Computed values

orthorhombic Dy$_2$Ti$_3$O$_9$ in Pnma by r2SCAN meta-GGA => formation energy per atom -3.57 eV atom⁻¹
trigonal Sc(IO$_3$)(SeO$_3$) in P3 by r2SCAN meta-GGA => mass density 4.12 g/cc, signed distance to the hull of all other phases (positive above) 50 meV per atom, cohesive energy of the solid 4.20 eV atom⁻¹
cubic NaMgHgBi in F$\bar{4}$3m by r2SCAN meta-GGA => V/N 24.8 Å^3/atom
α-HfNBr by r2SCAN+D4 => static relative permittivity 14.2
rhombohedral PbGe$_3$Te$_4$ in R3m by HSE06 hybrid DFT => computed energy gap 1.01 eV
trigonal CsSrBiO$_3$ in P3, temperature: 300 by r2SCAN meta-GGA => κ$_L$ along the highest-κ direction at 300 K (r2SCAN, BTE) 1.85 W m⁻¹ K⁻¹, r2SCAN-BTE orientationally averaged lattice thermal conductivity at 300 K in the isotopically pure limit 1.47 W m⁻¹ K⁻¹, four-phonon contribution to the total scattering rate of heat-carrying phonons at 300 K (BTE, r2SCAN) 9 %, phonon mean free path at 50% cumulative lattice thermal conductivity at 300 K (BTE, r2SCAN) 21.4 nm
tetragonal Th$_2$Zn in I4/mcm by DFT-LDA => magnetic moment per atom 0.00 μB/atom
MgTi2C in P63/mmc by phonons alone in PBEsol, at 300 K => electron mean free path at 300 K 6.8 nm
tetragonal Li$_4$MgPdHg$_2$ in I4/mmm by r2SCAN meta-GGA => formation energy per atom -0.31 eV atom⁻¹
Ra2RhH4 in I4/mmm by r2SCAN meta-GGA => 300 K resistivity of 8-nm-wide square nanowires calculated with the r²SCAN functional 34.7 μΩ cm
SrSnP in P4/nmm by r2SCAN+rVV10, for the best-conducting or the mean polarisation => energy ħω_pl of the lowest plasma resonance (highest-conductivity or mean polarisation) 12.67 eV
rhombohedral Sb by HSE06 with spin-orbit coupling => signed inversion gap at the HSE06 level (positive if normal, negative if inverted) -1.65 eV, HSE06+SOC band gap 0.00 eV, topologically nontrivial band gap calculated with HSE06 0.00 eV
rhombohedral ordered SnSb$_{0.5}$As$_{0.5}$ in R$\bar{3}$m by r2SCAN+rVV10 => computed energy gap 0.00 eV
ThCuTl in P63mc by PBEsol with the coupling to phonons => electronic specific heat coefficient γ 3.90 mJ/(mol K²)
NaGaTe2 in R3m, no. 160 by r2SCAN meta-GGA => formation energy per atom -0.54 eV atom⁻¹
tetragonal RbBaCuZrO$_4$ in P4/nmm by r2SCAN meta-GGA (remark: without LO-TO splitting) => maximum zone-center phonon frequency (no LO-TO splitting) 790 cm⁻¹
chalcopyrite MgGeAs$_2$ by r2SCAN meta-GGA => formation energy per atom -0.36 eV atom⁻¹
monoclinic TaO$_2$(ClO$_2$) in P2$_1$ by r2SCAN+rVV10 => static relative permittivity 27.9
RbBiO2 in C2/c by r2SCAN meta-GGA => mass density 6.34 g/cc, cohesive energy of the solid 3.64 eV atom⁻¹
Ba3Pt3Si in P-62m by r2SCAN meta-GGA => computed energy gap 0.00 eV
WOSCl6 in P1 by r2SCAN+rVV10 => computed smallest direct gap 0.34 eV
monoclinic CaTiOF$_4$ in Cc by r2SCAN meta-GGA => V/N 14.1 Å^3/atom
tetragonal Li$_4$Cu$_2$AlSn in P$\bar{4}$m2 by r2SCAN meta-GGA => formation energy per atom -0.25 eV atom⁻¹
rhombohedral ordered AgBr$_{0.5}$Cl$_{0.5}$ in R$\bar{3}$m by HSE06 with spin-orbit coupling => computed energy gap 2.05 eV